HSE06 ΔSCF on r²SCAN+rVV10 geometries run on surface-hydroxylated m-HfO₂(1̄11) (2.3 OH_t and 2.3 OH_br per nm²), surface O atom (bonded to 2 Hf; 0.7 Å below the adsorbate-free surface's top heavy atom) beside the adsorbed product of the step O-H* + O-MoO2Cl* → (O)2MoO2* + HCl (earlier: MoO2Cl2 binds at O-H and loses Cl as HCl), surface coverage 0.76 nm⁻² (remark: its lab check passed, but had no case like this; the product may have lower forms) finished: binding energy Eb of the oxygen 1s level with respect to the vacuum level of the surface without adsorbates (calibrated to one measured line) = 534.17 eV, O 1s binding energy shift relative to the substrate peak = -1.02 eV
r²SCAN ΔSCF on r²SCAN+rVV10 geometries run on low-cristobalite SiO₂ (101) facet terminated by single silanols at 4.9/nm², surface O atom (bonded to H and Si, and to Mg of the adsorbate; level with the adsorbate-free surface's top heavy atom) beside the adsorbed product of the step O-Mg(EtCp)* + O3 → O-Mg(EtCpO3)* (earlier: Mg(EtCp)2 binds at O-H and loses EtCp as EtCpH), surface coverage 0.61 nm⁻² (remark: its lab check passed, but had no case like this; the product may have lower forms) finished: binding energy Eb of the oxygen 1s level with respect to the vacuum level of the surface without adsorbates (calibrated to one measured line) = 539.80 eV, O 1s binding energy shift relative to the substrate peak = 1.83 eV, initial-state contribution to the substrate-referenced oxygen 1s binding-energy shift = 1.33 eV, final-state contribution to the O 1s core-level shift relative to the substrate peak = 0.50 eV